* ScPTe (P4/nmm): r2SCAN+D4 calculated density 5.02 g/cm3, DOS(E$_F$) 0.51 per eV per atom
* Ba-Ca compound BaCa$_2$ (I4/mmm): r2SCAN meta-GGA calculated density 2.38 g/cm3, formation energy ΔE$_{cp}$ relative to the most competing phases 36 meV per atom, cohesive energy (E$_{coh}$) 2.04 eV atom⁻¹, DOS(E$_F$) 1.17 per eV per atom
* CsRb$_2$Hf$_3$Ge$_3$TaO$_{16}$ (Cmc2$_1$): r2SCANh calculated density 4.55 g/cm3, formation energy ΔE$_{cp}$ relative to the most competing phases 37 meV per atom
* TiGeVO6 (P-421m): r2SCAN+U calculated density 5.00 g/cm3, formation energy ΔE$_{cp}$ relative to the most competing phases 13 meV per atom
* indium aluminum bismuth arsenide (In$_2$Al$_2$Bi$_3$As) (Cmm2): r2SCAN meta-GGA calculated density 6.28 g/cm3, cohesive energy (E$_{coh}$) 2.83 eV atom⁻¹, DOS(E$_F$) 0.00 per eV per atom
* lithium metasilicate (C2/m): r2SCAN meta-GGA calculated density 3.33 g/cm3, formation energy ΔE$_{cp}$ relative to the most competing phases 74 meV per atom, cohesive energy (E$_{coh}$) 5.38 eV atom⁻¹ [experimental value: Li2SiO3 (Cmc21): density 2530 kg/m³ (298 K, theoretical density)]
* garnet-type La$_3$Sc$_2$Ga$_3$O$_{12}$: r2SCAN meta-GGA calculated density 5.67 g/cm3, formation energy ΔE$_{cp}$ relative to the most competing phases -36 meV per atom, cohesive energy (E$_{coh}$) 6.35 eV atom⁻¹
* cadmium beryllium telluride (CdBeTe$_2$) (P$\bar{4}$m2): r2SCAN meta-GGA calculated density 5.49 g/cm3, formation energy ΔE$_{cp}$ relative to the most competing phases 59 meV per atom, cohesive energy (E$_{coh}$) 2.81 eV atom⁻¹
* Ta-Nb compound Ta$_5$Nb$_2$ (P6/mmm): r2SCAN meta-GGA calculated density 13.76 g/cm3, formation energy ΔE$_{cp}$ relative to the most competing phases 144 meV per atom, cohesive energy (E$_{coh}$) 7.38 eV atom⁻¹, DOS(E$_F$) 0.87 per eV per atom
* inverse spinel nickel gallate (Imma): r2SCAN+U+rVV10 calculated density 6.21 g/cm3, formation energy ΔE$_{cp}$ relative to the most competing phases 6 meV per atom
* Rh3(AsO4)(PO4)2 (Cmcm): r2SCAN meta-GGA calculated density 5.40 g/cm3, formation energy ΔE$_{cp}$ relative to the most competing phases 22 meV per atom, cohesive energy (E$_{coh}$) 4.83 eV atom⁻¹
* Zr$_2$B$_2$N (P$\bar{6}$m2): r2SCAN meta-GGA calculated density 6.48 g/cm3, formation energy ΔE$_{cp}$ relative to the most competing phases 165 meV per atom, cohesive energy (E$_{coh}$) 6.96 eV atom⁻¹, DOS(E$_F$) 0.26 per eV per atom
* CdZn3Sb8O16 (P222): r2SCAN meta-GGA calculated density 5.66 g/cm3, formation energy ΔE$_{cp}$ relative to the most competing phases 35 meV per atom, cohesive energy (E$_{coh}$) 3.97 eV atom⁻¹
* potassium cobalt oxide (KCoO$_2$) (Pbca): r2SCAN+U+rVV10 calculated density 3.67 g/cm3, formation energy ΔE$_{cp}$ relative to the most competing phases 28 meV per atom [experimental value: KCoO2 (tetragonal, P4/nmm): density 3.65 g/cm³ (powder, directly measured, not X-ray density)]
* K$_2$MgFeC$_6$N$_6$ (P2$_1$/c): r2SCAN meta-GGA calculated density 2.09 g/cm3, formation energy ΔE$_{cp}$ relative to the most competing phases 39 meV per atom, cohesive energy (E$_{coh}$) 5.51 eV atom⁻¹
* lithium zinc aluminum sulfide (LiZnAlS$_3$) (Cc): r2SCAN meta-GGA calculated density 2.73 g/cm3, formation energy ΔE$_{cp}$ relative to the most competing phases 18 meV per atom, cohesive energy (E$_{coh}$) 3.88 eV atom⁻¹